Calculated properties

Mo<sub>2</sub>TeSe<sub>3</sub> (No. 156)
functional: r2SCAN+rVV10
mean atomic volume: 21.8 Å³/atom